At the HSE06+D3 level, rhombohedral HfSeH2 (#166) (-1% biaxial strain parallel to (0001)) shows a cell volume per atom of 12.4 Å^3/atom.
According to HSE06, monoclinic Cu3InY2O6 (#12) has a theoretical lowest direct band-gap energy E_dir of 3.228 eV.